formula, space group, case, theory, remark, result
amorphous InGaZnO₄ surface with 6.9 OH groups per nm², -, "band of the symmetric Si-Cl stretch of Cl bonded to Si (the 2nd highest in wavenumber of 3 such; one mode per cell) at the reacting site after the step O-H* + Si2Cl6 → O-Si(SiCl3)Cl2* + HCl (SiCl3 = trichlorosilyl), computational cell 1.2 nm² in area", GGA-PBEsol, "not checked against measurements; one small patch, and a learned potential made the glass; the product may have lower forms; rough, from few k-points", per-cell infrared absorption intensity summed over x and y in the surface plane 230 km/mol
amorphous In-Ga oxide (In:Ga = 1:1), -, "Ga atom (bonded to 6 O; to 5 O without the defect; 2.32 Å from the defect) at interstitial H (charge -1; as a hydroxyl; nearest metals Ga at 2.3 Å, In at 2.6 Å, In at 2.7 Å, Ga at 2.7 Å and Ga at 2.7 Å)", r²SCAN, "not checked against measurements; a learned potential made the glass; metals trap two of the electrons, and in HSE06 such forms are almost never as stable as charge +1; includes a lasting rearrangement of the glass; without the cell's charged background, about 0.2 eV higher per unit of positive charge; with the core hole its sign may differ", "initial-state contribution to the Ga 1s binding energy shift from the average over Ga atoms in the defect-free film -0.39 eV; Ga 1s binding energy shift in the initial-state approximation, relative to the same atom without the defect -0.26 eV"
Cl_O in amorphous In-Ga-Zn-O (In:Ga:Zn = 1:3:2), -, site-averaged value, HSE06 (relaxed in HSE06), a learned potential made the glass; not checked against measurements, "Fermi level, counted upwards from the conduction band minimum, at which the ion takes two electrons and parts into a neutral O vacancy and a distant ion (charge +1) -0.01 eV"
bond scission of adsorbed Co(CH₂CHCH₂)(CO)₃ that gives Co(CH₂CHCH)(CO)₃* and H* on cobalt (0001), -, -, harmonic transition-state theory on rev-vdW-DF2, this method missed its lab check on barriers; it probably has a faster way to split, log10 of the backward rate constant in site⁻¹ s⁻¹ at 300 °C and unit coverages 5.2; log10 of the reaction probability per gas-surface collision at 300 °C 0.0
zinc-blende ZnS, -, Re(Zn) center, DD-RSH-CAM, -, "nearest-neighbour Re–S distance, charge state +3 2.21 angstrom; Re displacement from the ideal lattice site, charge state +3 0.04 angstrom; nearest-neighbour Re–S distance, charge state +2 2.25 angstrom; Re displacement from the ideal lattice site, charge state +2 0.04 angstrom; nearest-neighbour Re–S distance, charge state +1 2.28 angstrom; Re displacement from the ideal lattice site, charge state +1 0.02 angstrom"
gas-phase dissociative electron attachment e⁻ + MnCp(CO)2(OH2) → Mn(CO)2(OH2)⁻ (as loosely held pieces) + Cp, -, -, B2GP-PLYP-D3(BJ)//ωB97X-D3(BJ), not checked against measurements; the double hybrid and the other functionals disagree; a ground state's spin is unsure, thermochemical threshold E_th(0 K) 4.43 eV
amorphous In-Ga-Zn oxide (In:Ga:Zn = 1:4:1), -, "Ga atom (bonded to 5 O; to 4 O without the defect; 2.84 Å from the defect) at an O vacancy (charge +2; the missing O was bonded to 3 Ga; nearest metals Ga at 2.4 Å, Ga at 2.8 Å, Ga at 2.9 Å, Ga at 3.2 Å and Ga at 3.3 Å)", HSE06 on r2SCAN geometries, such values missed their lab check; a learned potential made the glass; includes a lasting rearrangement of the glass, ⁷¹Ga quadrupolar coupling constant C_Q -15.8 MHz
2H-MoS2 (P63/mmc) with Cl on 6.25% of the S sites (2.3×10²¹ cm⁻³), -, "bulk layered crystal, periodic array of neutral dopants, at the undoped r2SCAN+rVV10 lattice, site symmetry 3m, no spin-orbit coupling", r2SCAN on r2SCAN+rVV10 geometries, "not checked against measurements; another form is close in energy, and other methods may prefer it; its carriers are neither clearly free nor bound", Cl-projected weight of the conduction-band edge 3.5 %; exchange splitting of the conduction band minimum (minority minus majority spin) 0.094 eV
anatase-phase TiO₂ with 1 Ti replaced by V and 1 O replaced by N in a cell of 16 formula units, -, "most favorable arrangement found, cell and ions relaxed, space group Pm, axes referred to ideal anatase, a ≤ b", GGA-PBEsol, the same calculation in PBEsol on the r2SCAN+rVV10 structure missed its lab check, optical relative permittivity parallel to a 7.02; ε_∞ along b 6.92; clamped-ion dielectric constant in the c direction 6.45
splitting of chemisorbed SiBr₃ into adsorbed SiBr₂ and a bromine adatom on Si-terminated Mo₅Si₃(110), -, -, rev-vdW-DF2, not checked against measurements, ΔE of reaction with adsorbates at infinite separation -0.98 eV
clean GaP(110), -, "reaction Si (adatom) + Ga (top layer) → Si (top layer) + Ga (adatom) (an adatom's exchange into the top layer), 1.25 nm² cell", RPBE//r2SCAN+rVV10, not checked against measurements, activation energy (largest minimum-to-saddle rise) 0.47 eV; reverse barrier (largest rise from a minimum to a saddle) 1.64 eV
single S atom inserted into amorphous Ru₅₀Ta₅₀, -, "average over simulation cells, without tunneling correction", PBEsol + harmonic transition-state theory on rescaled r2SCAN geometries and vibrations, "not checked against measurements; the chain of hops may not join up in DFT; mostly host atoms move at a saddle, so the prefactor is poor; for H in metallic glasses such barriers are mostly above the measured ones; a learned potential made the glass; may be off by several orders of magnitude", lg(D/(m²·s⁻¹)) at 25 °C -45.6; lg(D/(m²·s⁻¹)) at 100 °C -37.8; lg(D/(m²·s⁻¹)) at 400 °C -24.0
"WCl₆/CH₃-covered tetragonal WSi₂(112) (Si-terminated, 4.8 CH₃/nm²)", -, slab area 1.24 × 10⁻¹⁴ cm² per cell, r2SCAN+rVV10//rev-vdW-DF2, "the same calculation in rev-vdW-DF2 missed its lab check on clean surfaces; includes a transfer of charge that depends on the cell, and is probably overstated; an adsorbed state may be short-lived; it binds differently on the clean surface", adsorption energy relative to that on the clean surface (positive = destabilized) 1.78 eV
Ir, Fm-3m, "free-standing 5.01 nm thick (100) film, 26 atomic layers, 300 K, current along [011]", RPBE on rescaled r2SCAN geometries, not checked against measurements, G_ball/W (ΔE_F = -0.2 eV) 104 G₀/nm; G_ball/W (ΔE_F = -0.1 eV) 105 G₀/nm; G_ball/W (ΔE_F = +0.1 eV) 110 G₀/nm; G_ball/W (ΔE_F = +0.2 eV) 111 G₀/nm
Ga1 N1, P6₃mc, "Y replacing Ga at an edge-type threading dislocation with an a-type Burgers vector, Burgers vector 1/3⟨11-20⟩, line along [0001], glide plane (1-100), core structure: 5/7 ring, one defect per 10.4 Å of line", HSE06 on r2SCAN geometries, the same calculation in r2SCAN missed its lab check in Si, binding energy to the dislocation in charge state 0 (positive = attractive) 1.82 eV
Ta, P4₂/mnm, "Heᵢ center, other low-energy He position, CN = 4 (Ta), 1.88 Å to the nearest regular Ta lattice site", r2SCAN+rVV10 on rescaled r2SCAN geometries, not checked against measurements, energy relative to the most stable r2SCAN site (He with 4 Ta neighbors) excluding zero-point energy 0.25 eV
wurtzite AlN, -, "C(N) center, q = +5, C relaxed into a vacancy–C_i-like complex, phonon–electron scattering omitted, n_def = 1 × 10^20 cm^-3", PBEsol (partly with r2SCAN force constants) + T-matrix and Boltzmann transport, the same calculation in r2SCAN missed its lab check on dopants that give free carriers; the defect's scattering is probably a little low, mean phonon scattering rate at 2 THz due solely to defect-induced IFC changes 3.9 ns⁻¹; mean phonon scattering rate at 3 THz due solely to defect-induced IFC changes 25 ns⁻¹; mean phonon scattering rate at 4 THz due solely to defect-induced IFC changes 120 ns⁻¹; mean phonon scattering rate at 6 THz due solely to defect-induced IFC changes 410 ns⁻¹; mean phonon scattering rate at 8 THz due solely to defect-induced IFC changes 300 ns⁻¹; mean phonon scattering rate at 12 THz due solely to defect-induced IFC changes 240 ns⁻¹
gas-phase reaction [Li(OMe)]2 → 2 Li(OMe), -, -, a collision-limit estimate on r2SCAN-D4//PBE0-D3(BJ), not checked against measurements, log₁₀ of the upper-bound high-pressure-limit rate coefficient in s⁻¹ at 400 °C -1.3
monoclinic HfO₂(001) bearing 7.6 bridging OH per nm² (hydroxylated), -, "reaction O-H* + O-Zr(C5H5)(NMe2)2* → (O)2Zr(C5H5)(NMe2)* + HNMe2 (later ligand exchange; following O-H* + ZrCp(NMe2)3 → O-Zr(C5H5)(NMe2)2* + HNMe2; the grafted Zr is bonded to two O and one OH of the surface), simulation box cross-sectional area: 1.06 nm2", r2SCAN+rVV10, not checked against measurements, "ΔE_rxn (to separated products) 0.35 eV; ΔE_r (to separated products, best site found) 0.22 eV; reaction energy to the bound products, pre-desorption -1.06 eV; energy cost of releasing the product molecule from the surface into the gas phase 1.41 eV"
"Ge(100)-p(2×2) (clean, buckled dimers)", -, "Cl atom (bonded to Si; Cl-Si 2.23 Å) of intact adsorbed Si2Cl6, adsorption density 0.78 nm⁻²", HSE06 ΔSCF on r2SCAN+rVV10 geometries, "not checked against measurements; at best metastable, as a reacted form is lower", chemical shift ΔE_b of the chlorine 2p3/2 binding energy relative to chlorine bonded to silicon in Si₂Cl₆ vapour -3.66 eV
WC, P-6m2, "Rh migration by the vacancy mechanism, on W's site, paired with a vacancy of W", RPBE on r2SCAN geometries, not checked against measurements, "E_b(solute–vacancy), with E_b > 0 for attraction 0.62 eV"
amorphous ternary oxide containing indium and zinc in a mole ratio of 1 to 2, -, "O atom (neighbours Zn at 1.93 Å (which has 4 O), Zn at 1.96 Å (4 O), In at 2.22 Å (6 O), In at 2.32 Å (5 O)), pristine, quenched model 1, 1 eV broadening, energies calibrated against the measured ZnO peak", r2SCAN with a full core hole, such values missed their lab check; a learned potential made the glass, X-ray absorption onset E_onset at the O K edge (0.25 Mb criterion) 531.79 eV; normalized first moment of the O K-edge XAS spectrum over 528–548 eV 538.49 eV; 1st peak energy in O K-XANES (of 4 peaks) 533.4 eV; O K-edge XAS peak position (peak 2 of 4) 536.5 eV; oxygen K-edge NEXAFS peak position (3rd peak out of 4) 539.5 eV; energy position of peak 4 of 4 in the O K-edge X-ray absorption near-edge structure 546.7 eV
Mo3 Si1, Pm-3n, "Cr₃Si structure, sheared on the (001) plane in the [010] direction, all other stresses zero", r²SCAN, past the first instability in r2SCAN, ε_⊥ (normal to the slip plane) at shear strain γ = 31.5% 4.6 %; ε_⊥ (normal to the slip plane) at shear strain γ = 35% 5.6 %; ε_⊥ (normal to the slip plane) at shear strain γ = 38.5% 6.7 %; ε_⊥ (normal to the slip plane) at shear strain γ = 42% 7.9 %
4H-SiC, P6₃mc, "(Si(C)–Oᵢ) defect complex, lowest formation energy configuration for each q", HSE, its two charges lie on unlike sites or axes; it may have changed its form; not checked against measurements, (+2/0) charge transition level above the VBM at +2% biaxial strain in the (001) plane 0.974 eV
pristine TiN(100), -, "ordered monolayer of the phosphonic acid C6H2F5O3P (R-PO(OH)2 → RPO3H* + ½ H2, R = pentafluorophenyl), molecules packed at 2.8 per nm², 1 to a cell", optB88-vdW on rev-vdW-DF2 geometries, not checked against measurements, "per-molecule reaction energy ΔE_r (from the uncoated surface and gaseous reactant, ΔE_r < 0 favorable) -3.49 eV"
"freestanding (111)-oriented Hf₀.₅Zr₀.₅O₂ thin film 3 cation layers thick, cut from the ferroelectric orthorhombic Pca2_1 phase", -, "spontaneous polarization along c, Hf and Zr on alternating atomic planes, 2:1 F-for-O exchange, 4 O replaced per 45 Å² of each surface", r2SCAN+rVV10, not checked against measurements; it may have no barrier to the lower form; only metastable, "vacuum level offset ΔE_vac (positive polar face minus negative polar face) -0.68 eV; change in ionization potential relative to the bare film (from the bulk VBM, averaged over both surfaces) 2.24 eV"
clean aluminum (111) surface, -, "reaction BCl3 → BCl2* + Cl* (dissociative adsorption), slab model with a 1.10 nm² lateral cell", RPBE//r2SCAN+rVV10, not checked against measurements, reactant adsorption energy (negative if bound) 0.30 eV; reaction energy relative to the separated reactants 0.15 eV; E_rxn at the most stable site found (product vs. separated reactants) 0.01 eV
low-cristobalite SiO₂(101) with 4.9 Si–CH₃ per square nanometre, -, "etch step (*O)3Si(CH3) + HF(g) + HF(g) → (*O)2SiF(CH3) + *OH + HF(g) (HF breaking the Si-O back bond, with a second HF as the proton's relay), simulation box with 1.63 nm² in-plane area", HSE06-D3(BJ)//r2SCAN+rVV10, r2SCAN+rVV10 missed its lab check on barriers; a higher saddle may lie on the way; the saddle covers only a later part of the step, activation energy from the adsorbed state 1.41 eV; energy of the transition state with respect to the infinitely separated reactants 0.55 eV
gaseous Mg(NHMe)(NEtMe), -, name: (ethylmethylamido)(methylamido)magnesium, PBE0-D3(BJ)//ωB97X-D3(BJ), not checked against measurements, ionization energy without geometry relaxation 7.07 eV; adiabatic ionization energy (AIE) 6.89 eV; EA (adiabatic) 0.41 eV; vertical electron detachment energy of the anion 1.04 eV
sphalerite-type CdTe, -, "migration of the copper interstitial, path: the lowest for long-range travel, charge +1", r²SCAN, a rival form or path lies close; not checked against measurements, "lowest principal component of the activation elastic dipole tensor, transition state minus the orientation average of the ground state (positive if the crystal expands) -1.8 eV; middle principal value of the elastic dipole difference between the transition state and the orientational average of the ground state, positive for expansion -1.7 eV; largest principal value of the saddle-point elastic dipole tensor relative to the orientationally averaged ground-state dipole tensor (positive for lattice expansion) 1.5 eV"
an adlayer of C2H5 on Al/Ru-terminated RuAl(110), -, 1.01 nm² cell, optB88-vdW//rev-vdW-DF2, "not checked against measurements; a forced packing, past saturation", "E_f per adsorbate at 9.9 nm⁻² (average, referenced to CH₄(g) and H₂(g)) 2.01 eV"
Ga on Si's site near the interface of Si3N4 on the polar faces of GaN, -, "5.6 Å into the amorphous Si3N4 from interface 1, the Ga face, (0001), of GaN against Si3N4, at a site bonded to 4 N", HSE, one site in one model; this method missed its lab check, "Fermi contact coupling of 14N at the atom carrying the most spin, charge state 0 62.0 MHz"